Computed values

[r²SCAN+rVV10] Pca2_1 ZrO2 (001) slab in vacuum (12 cation layers), polar axis c, with 1 × (F⁻ added on the positive face and O replaced by F on the negative face) per 27 Å² cell (remark: not checked against measurements): layer-resolved ECoN, cation layer 1 from the positive (P+) polar surface = 5.5, layer-resolved ECoN, cation layer 2 from the positive (P+) polar surface = 6.9, layer-resolved ECoN, cation layer 3 from the positive (P+) polar surface = 6.8, layer-resolved ECoN, cation layer 4 from the positive (P+) polar surface = 6.8, layer-resolved ECoN, cation layer 5 from the positive (P+) polar surface = 6.8, layer-resolved ECoN, cation layer 6 from the positive (P+) polar surface = 6.8
[r²SCAN+rVV10] a free-standing (101) film of 5 cation layers cut from tetragonal (P42/nmc) HfO2, indexed on a 3.6 × 3.6 × 5.2 Å cell, with 1 × (O replaced by 2 Cl) on each face per 45 Å² cell (remark: not checked against measurements): eff. coordination no., cation layer 1 from the surface, avg. of both faces = 6.0, eff. coordination no., cation layer 2 from the surface, avg. of both faces = 6.7, eff. coordination no., cation layer 3 from the surface, avg. of both faces = 6.8
[r²SCAN+rVV10] a free-standing (001) film of 6 cation layers cut from tetragonal (P42/nmc) Hf0.5Zr0.5O2, indexed on a 3.6 × 3.6 × 5.2 Å cell, Hf and Zr in alternate planes, with 2 NH3 taken up on each face per 26 Å² cell (remark: not checked against measurements; it may have no barrier to the lower form; only metastable): eff. coordination no., cation layer 1 from the surface, avg. of both faces = 5.55, eff. coordination no., cation layer 2 from the surface, avg. of both faces = 6.1, eff. coordination no., cation layer 3 from the surface, avg. of both faces = 6.4
[r²SCAN+rVV10] substrate-free film of 10 cation layers cut parallel to (11-20) from a wurtzite-type ZnO crystal (P63mc), with 3 HF taken up on each face per 29 Å² cell (remark: not checked against measurements): eff. coordination no., cation layer 1 from the surface, avg. of both faces = 4.7, eff. coordination no., cation layer 2 from the surface, avg. of both faces = 4.0, eff. coordination no., cation layer 3 from the surface, avg. of both faces = 4.0, eff. coordination no., cation layer 4 from the surface, avg. of both faces = 4.0, eff. coordination no., cation layer 5 from the surface, avg. of both faces = 4.0
[r²SCAN+rVV10] free-standing rs-MgO(100) (bulk space group Fm-3m, thickness of 8 cation layers), 2×2 cell, with 2 × (O replaced by 2 F) on each face per 35 Å² cell (remark: not checked against measurements): eff. coordination no., cation layer 1 from the surface, avg. of both faces = 4.4, eff. coordination no., cation layer 2 from the surface, avg. of both faces = 5.9, eff. coordination no., cation layer 3 from the surface, avg. of both faces = 6.0, eff. coordination no., cation layer 4 from the surface, avg. of both faces = 6.0
[r²SCAN+rVV10] self-standing TiO2(010) film of 6 cationic layers derived from the bulk brookite structure, indexed on a 9.2 × 5.4 × 5.1 Å cell, bare (remark: not checked against measurements): eff. coordination no., cation layer 1 from the surface, avg. of both faces = 4.5, eff. coordination no., cation layer 2 from the surface, avg. of both faces = 5.5, eff. coordination no., cation layer 3 from the surface, avg. of both faces = 5.7
[r²SCAN+rVV10] freestanding (001)-oriented film of θ-phase Al2O3 (C2/m, 6 cation layers thick), indexed on a 11.8 × 2.9 × 5.6 Å cell, 2×1 cell, with 2 × (O replaced by NH) on each face per 34 Å² cell (remark: not checked against measurements): eff. coordination no., cation layer 1 from the surface, avg. of both faces = 4.4, eff. coordination no., cation layer 2 from the surface, avg. of both faces = 4.6, eff. coordination no., cation layer 3 from the surface, avg. of both faces = 4.9